Computed values

- 4L-MoS2 (AbA CaC AcA CbC), stacking listed bottom to top, anions in uppercase: rev-vdW-DF2 (remark: not checked against measurements) theoretical band gap 0.98 eV